DFT results

Calculations on Cd2Zn2S3Se [R3m] with PBEsol yield a hole mass (harmonic mean over directions) of 0.289 m_e, a shear modulus (Hill average) of 22.70 GPa, a Young's modulus (Hill average) of 61.02 GPa, an elastic constant C11 of 99.35 GPa and an elastic constant C12 of 47.62 GPa. Calculations on BaSrSnGeN4 [I-4] with AM05 yield a hole mass (harmonic mean over directions) of 1.031 m_e and an energy of mixing from BaSrSn2N4 and BaSrGe2N4 in the I-4 structure of 17.08 meV/atom. With PBEsol, we obtain for LiAl4InS4Se4 [P-42m] (remark: doubtful) a hole mass (harmonic mean over directions) of 1.147 m_e. With rVV10, we obtain for a sheet of SnGeS2Se2 [P21/m] (3 layers) (remark: doubtful: the gap is so narrow that the bands may be inverted) a hole mass (harmonic mean over directions) of 0.465 m_e. With mBEEF, we obtain for Ba2Ca2SbBiS [I4mm] (remark: doubtful) a hole mass (harmonic mean over directions) of 0.293 m_e. Calculations on CuAgB2S4 [I-4] with PBEsol yield a hole mass (harmonic mean over directions) of 0.743 m_e, a shear modulus (Hill average) of 46.42 GPa, a Young's modulus (Hill average) of 122.8 GPa, a highest zone-centre vibration of the computed cell of 648.9 cm⁻¹, an energy of mixing from CuBS2 and AgBS2 in the I-42d structure of 27.46 meV/atom and a Poisson's ratio (Hill average) of 0.323. With vdW-DF3-opt1, we obtain for KCdBiCl6 [P312] (remark: doubtful) a hole mass (harmonic mean over directions) of 5.728 m_e. With rev-vdW-DF2, we obtain for a 2D form of AlIn2Se3 [P1] (N = 2 layers) (remark: doubtful) a hole mass (harmonic mean over directions) of 2.601 m_e. With PBEsol, we obtain for Li2InGaS4 [I-4] a hole mass (harmonic mean over directions) of 0.639 m_e, a shear modulus (Hill average) of 18.59 GPa, a Young's modulus (Hill average) of 48.77 GPa, an elastic constant C11 of 57.11 GPa, an elastic constant C12 of 30.97 GPa and an elastic constant C13 of 38.33 GPa. Calculations on Sr2HfPbO6 [P21/c] with PBEsol (remark: doubtful) yield a hole mass (harmonic mean over directions) of 1.140 m_e. With TM, we obtain for Ca4Ag2BiSbS8 [C2/m] a hole mass (harmonic mean over directions) of 0.585 m_e. With r2SCAN, we obtain for SrBi2ZrO6 [R3] (remark: doubtful: two programs disagree under PBEsol) a hole mass (harmonic mean over directions) of 3.349 m_e. With r2SCAN+D3(BJ), we obtain for a 2D form of InGa2Te3 [Cm] (N = 2 layers) a hole mass (harmonic mean over directions) of 0.705 m_e. Calculations on a 2D form of HfS2 [R-3m] (1 monolayer) with optB88-vdW yield a hole mass (harmonic mean over directions) of 0.256 m_e. Calculations on Cs2Rb2OAt2 [I4/mmm] with r2SCAN (remark: doubtful) yield a hole mass (harmonic mean over directions) of 1.640 m_e. Calculations on CsRb2LaF6 [C2/m] with r2SCAN (remark: doubtful) yield a hole mass (harmonic mean over directions) of 3.156 m_e. With TM, we obtain for BiGaTeO6 [P312] a hole mass (harmonic mean over directions) of 0.604 m_e. With rVV10, we obtain for GaSBr [Pmn21] (remark: doubtful) a hole mass (harmonic mean over directions) of 1.177 m_e. With r2SCAN+D3(BJ), we obtain for a 2D form of SrH2S2 [P-3m1] (N = 4 layers) a hole mass (harmonic mean over directions) of 0.839 m_e. Calculations on Li2CuSbS4 [Pc] with r2SCAN yield a hole mass (harmonic mean over directions) of 0.956 m_e. Calculations on MoZnInF6 [P312] with PBEsol yield a hole mass (harmonic mean over directions) of 3.469 m_e, a shear modulus (Hill average) of 11.22 GPa, a Young's modulus (Hill average) of 30.51 GPa, an elastic constant C11 of 67.13 GPa, an elastic constant C12 of 41.65 GPa and an elastic constant C13 of 26.12 GPa. With r2SCAN, we obtain for Cu2ZnGeS4 [C2] a hole mass (harmonic mean over directions) of 0.438 m_e. With r2SCAN, we obtain for TiMnPtAl [F-43m] a hole mass (harmonic mean over directions) of 0.469 m_e. With rVV10, we obtain for Na2ReI6 [P-31m] (remark: not the ground state; doubtful) a hole mass (harmonic mean over directions) of 1.963 m_e.